crystal & symmetry & case & theory & remark & atomic p spin population ρ_p (PAW sphere) [electrons] \\
\hline
ferroelectric orthorhombic HfO2 & - & H_i-Ti_Hf pair, charge +2, spin 1/2, about C1 symmetry, nucleus: O with 1 Ti at 1.89 Å and 2 Hf at 2.23 to 2.55 Å, 2.23 Å from the atom with the most spin & HSE & the electron may be partly the host's own & 0.391 \\
alpha-quartz SiO2 & P3221, No. 154 & Li_i-Hf_Si pair, charge 0, spin 1/2, about C2 symmetry, nucleus: O with 2 Si at 1.61 Å, 3.43 Å from the atom with the most spin, mean of 2 alike & HSE & this charge is never the stable one & 0.004 \\